Within PBEsol, NbCoPb in F-43m (remark: doubtful) is found to have a static dielectric constant of 37.5.
The (11-20) face of C2SiZr in No. 160 (9.9 Å film) was studied in PBEsol (remark: doubtful: it includes the strain energy of another functional's geometry), where its surface energy equals 1.48 J/m2.